Simulation summary

## H-passivated Si(110) with a single H bonded to every outermost Si atom, reaction Si-H* + Si3H8 → Si-SiH2(SiH3)* + SiH4, 1.25 nm² cell, gas at 10 Pa
transition-state theory on optB88-vdW//r²SCAN+rVV10 results
remark: r2SCAN+rVV10 missed its lab check on sticking probabilities; with estimated vibrations
log10 of the net rate per site in s⁻¹ at 150 °C, for this reaction in the absence of competing ones: -24.9
log10 of the net rate per site in s⁻¹ at 250 °C, for this reaction in the absence of competing ones: -20.2
log10 of the net rate per site in s⁻¹ at 350 °C, for this reaction in the absence of competing ones: -17.0
log10 of the net rate per site in s⁻¹ at 450 °C, for this reaction in the absence of competing ones: -14.7

## bare W(110), reaction [C6H5N]H* + Hf(NMe2)4 → [C6H5N]Hf(NMe2)3* + HNMe2 (Hf(NMe2)4 = tetrakis(dimethylamido)hafnium) at a full inhibitor layer of aniline (bound by aniline → C6H6N* + ½ H2; 2.7 per nm²), less one molecule per cell,, 1.48 nm² cell, gas at 10 Pa
transition-state theory on r²SCAN+rVV10 results
remark: not checked against measurements; with estimated vibrations
log10 of the net rate per site in s⁻¹ at 150 °C, for this reaction in the absence of competing ones: 0.2
log10 of the net rate per site in s⁻¹ at 250 °C, for this reaction in the absence of competing ones: -1.1
log10 of the net rate per site in s⁻¹ at 350 °C, for this reaction in the absence of competing ones: -2.0

## bare TiN(100), reaction [C5H4N]* + Mo(cht)(CO)3 → [C5H4N]Mo(cht)(CO)2* + CO (Mo(cht)(CO)3 = tricarbonyl(cycloheptatriene)molybdenum) at a full inhibitor layer of pyridine (bound by pyridine → C5H4N* + ½ H2; 4.5 per nm²), 1.78 nm² cell, gas at 10 Pa
transition-state theory on optB88-vdW//r²SCAN+rVV10 results
remark: not checked against measurements; from a constrained structure, not a true saddle; its electronic state is in doubt; the final products' energy is unknown; with estimated vibrations
log10 of the net rate per site in s⁻¹ at 150 °C, for this reaction in the absence of competing ones: -63.3
log10 of the net rate per site in s⁻¹ at 250 °C, for this reaction in the absence of competing ones: -51.9
log10 of the net rate per site in s⁻¹ at 350 °C, for this reaction in the absence of competing ones: -44.0

## clean NiSi(010) (Pnma setting, b the shortest axis), reaction Ru(EtCp)2 → Ru(EtCp)* + EtCp* (Ru(EtCp)2 = bis(ethylcyclopentadienyl)ruthenium) at a full inhibitor layer of aniline (bound by aniline → C6H6N* + H*; 2.7 per nm²), less one molecule per cell,, 1.13 nm² cell, gas at 10 Pa
transition-state theory on rev-vdW-DF2//r²SCAN+rVV10 results
remark: not checked against measurements; crowded by its periodic images; from a constrained structure, not a true saddle; the slab has a lower form; with estimated vibrations
log10 of the net rate per site in s⁻¹ at 150 °C, for this reaction in the absence of competing ones: -4.5
log10 of the net rate per site in s⁻¹ at 250 °C, for this reaction in the absence of competing ones: -3.9
log10 of the net rate per site in s⁻¹ at 350 °C, for this reaction in the absence of competing ones: -3.6